## a-SiO2 with 4.1 surface OH sites per nm², band of the Si-O stretch of OH bonded to Si (the lower in wavenumber of 2 such; one mode per cell) at the reacting site before the step O-H* + O-SiCl3* → (O)2SiCl2* + HCl (earlier: SiCl4 binds at O-H and loses Cl as HCl), cell area 1.5 nm²
rev-vdW-DF2 results
remark: such values missed their lab check in r2SCAN+rVV10; one small patch, and a learned potential made the glass
ω_harm: 904 cm⁻¹